DFT results

compound, space group, functional, result
Ba2O(CO3), Fmm2, DFT-r2SCAN, net magnetization 0.00 μ_B/atom
Ca2H2Te, "P-3m1, No. 164", DFT-HSE06, computed direct band gap 2.77 eV